Task: estimate the r2SCAN result for ZrNbCGe (space group P-3m1).
Answer: density of states N(E) averaged over approximately E_F ± 0.4 eV 0.377 states/eV per atom

Task: estimate the r²SCAN+SOC result for a neutral As vacancy in CaLaPd2As2 (space group P-3m1) (24-atom cell) (remark: doubtful).
Answer: density of states N(E) averaged over approximately E_F ± 0.4 eV 0.313 states/eV per atom

Task: estimate the LDA result for Pb on the Al site (Pb_Al) (next to 6 Al, 3 Co, 4 Ir and 1 Pt) in triclinic Al5PtCo2Ir2 (space group P-1) (sublattice concentration 1/15).
Answer: density of states N(E) averaged over approximately E_F ± 0.4 eV 0.374 states/eV per atom

Task: estimate the r2SCAN result for Hg on the Ga site (Hg_Ga) in cubic GaCr6As (space group Pm-3) (sublattice concentration 1/4).
Answer: density of states N(E) averaged over approximately E_F ± 0.4 eV 0.778 states/eV per atom

Q: What does r2SCAN give for Ti3TaPt2Al6 (space group Imm2)?
A: The density of states N(E) averaged over approximately E_F ± 0.4 eV is 0.581 states/eV per atom.

Q: What does r²SCAN+SOC give for monoclinic In4N3As (space group Cm)?
A: The density of states N(E) averaged over approximately E_F ± 0.4 eV is 0.079 states/eV per atom.

Q: What does BEEF-vdW give for monoclinic Ni3Pt4Co2 (space group C2/m)?
A: The density of states N(E) averaged over approximately E_F ± 0.4 eV is 1.230 states/eV per atom, the spin polarisation in the vicinity of the Fermi level is -52.61 % and the largest local magnetic moment (spin contribution) is 1.900 Bohr magnetons.

Q: What does PBEsol give for Zr3VC2 (space group P63/mmc) (remark: not the ground state)?
A: The density of states N(E) averaged over approximately E_F ± 0.4 eV is 0.734 states/eV per atom, the spin polarisation in the vicinity of the Fermi level is 19.31 % and the largest local magnetic moment (spin contribution) is 1.182 Bohr magnetons.